First-principles data

DD-RSH-CAM gives GaCuSiTe₄ in I4̄ a computed band-gap energy of 1.80 eV.
BLYP predicts that SnGe₂STe₂ in Imm2 (remark: doubtful: so small a gap may close between the k-points) has a computed band-gap energy of 0.05 eV.
Experimentally, PtSe2 (1T, P-3m1) has a band gap of 0.62 eV (film, bilayer, scanning tunneling spectroscopy). rVV10 predicts that 1T-PtSe2 in P-3m1 (+3.38% shear strain between [1-100] and [11-20]) has a computed band-gap energy of 0.00 eV.
PBEsol gives ZnHg₂Mg₂Te₅ in I4̄m2 a computed band-gap energy of 0.51 eV.
LDA gives Ta2TiMoSi4 in Pmm2 (+1% uniaxial strain along [010]) a computed band-gap energy of 0.00 eV.
PBEsol predicts that Co₆Ir₃MoNb₂ in Pmmm has a computed band-gap energy of 0.00 eV.
rVV10 predicts that monoclinic benzene (C₆H₆) in P2₁/c (-3% (001) biaxial strain) has a computed band-gap energy of 4.08 eV.
PBEsol+D3(BJ) predicts that InLaSe₂ in Pm has a computed band-gap energy of 0.00 eV.
r²SCAN gives Mo₂Hf₃C₂N₃ in R3m a computed band-gap energy of 0.00 eV.
HSEsol gives CoPt3Cu4 in C2/m a computed band-gap energy of 0.00 eV.
HSE06 predicts that AgPd₃Sc₂ in P4mm has a computed band-gap energy of 0.00 eV.
PBEsol gives TiHfYKO₆ in F4̄3m (pressure: 2 GPa) a computed band-gap energy of 2.27 eV.